DFT results

r2SCAN predicts that a single N atom inserted into amorphous Ru50Ta50 (mean over cells) (remark: not checked against measurements; a learned potential made the glass) has a zero-point correction to the solution energy at the most stable site (from N2 gas) of 0.02 eV, a zero-point correction to the activation energy of permeation (from N2 gas) of 0.00 eV and a zero-point correction to the activation energy of diffusion of -0.02 eV. r2SCAN predicts that an extra H atom in amorphous Ti37Al27C36 (mean over cells) (remark: not checked against measurements; a learned potential made the glass) has a zero-point correction to the solution energy at the most stable site (from H2 gas) of 0.06 eV, a zero-point correction to the activation energy of permeation (from H2 gas) of 0.02 eV and a zero-point correction to the activation energy of diffusion of -0.04 eV. r2SCAN gives an extra F atom in amorphous W2N (mean over cells) (remark: not checked against measurements; the glass itself settled at a site, which makes this unsure; a most stable site has a host atom moved to another place, and a lower one may have been missed; a cell of the glass isn't fully settled; a learned potential made the glass) a zero-point correction to the solution energy at the most stable site (from F2 gas) of 0.02 eV. r2SCAN predicts that a single N atom inserted into amorphous TiSi (mean over cells) (remark: not checked against measurements; a site's energy may be too low, if the glass itself settled; a learned potential made the glass) has a zero-point correction to the solution energy at the most stable site (from N2 gas) of 0.02 eV and a zero-point correction to the activation energy of diffusion of -0.03 eV. r2SCAN gives an extra Cl atom in amorphous Ti37Al27C36 (mean over cells) (remark: not checked against measurements; a site's energy may be too low, if the glass itself settled; a most stable site has a host atom moved to another place, and a lower one may have been missed; a learned potential made the glass) a zero-point correction to the solution energy at the most stable site (from Cl2 gas) of 0.02 eV and a zero-point correction to the activation energy of diffusion of 0.00 eV. r2SCAN gives a single Cl atom inserted into amorphous MoN (mean over cells) (remark: not checked against measurements; a site's energy may be too low, if the glass itself settled; a most stable site has a host atom moved to another place, and a lower one may have been missed; the glass itself settled at a site, which makes this unsure; a learned potential made the glass) a zero-point correction to the solution energy at the most stable site (from Cl2 gas) of 0.03 eV. r2SCAN predicts that a single H atom inserted into amorphous Ti60Ni40 (mean over cells) (remark: this method missed its lab check on diffusion barriers; a learned potential made the glass) has a zero-point correction to the solution energy at the most stable site (from H2 gas) of 0.09 eV, a zero-point correction to the activation energy of permeation (from H2 gas) of 0.03 eV and a zero-point correction to the activation energy of diffusion of -0.06 eV. r2SCAN gives a single H atom inserted into amorphous Ni50Zr50 (mean over cells) (remark: this method missed its lab check on diffusion barriers; the glass itself settled at a site, which makes this unsure; a learned potential made the glass) a zero-point correction to the solution energy at the most stable site (from H2 gas) of 0.07 eV and a zero-point correction to the activation energy of diffusion of -0.03 eV.